DFT results

C₅HBrClN₃S [P2₁/c] was studied in r²SCAN + SOC, where its energy separation of the spin-split valence bands equals 0.00 meV, its valence-band spin-splitting coefficient α equals 0.00 eV Å, its magnitude of the conduction-band spin splitting equals 0.00 meV and its conduction-band spin-splitting constant α equals 0.00 eV Å. Within r²SCAN+rVV10, LaTlCs₂Br₆ [P2₁/c] is found to have a La 4f orbital occupancy per atom of 0.2, a centroid of the occupied La 4f PDOS (E_VBM = 0) of -1.12 eV, a Br 4p orbital occupancy per atom of 5.5 and a centroid of the occupied Br 4p PDOS (E_VBM = 0) of -1.43 eV.